According to HISS, hydrogen interstitial defect in amorphous In-Ga-Zn oxide of metal composition In:Ga:Zn = 1:3:6 (Fermi level at the conduction band minimum, against ½H2) (remark: a learned potential made the glass; not checked against measurements) has a standard deviation of the formation energy over sites, charge state +1 of 0.25 eV and a standard deviation of the formation energy over sites in charge state -1 (only hydride configurations counted for charge -1) of 0.39 eV.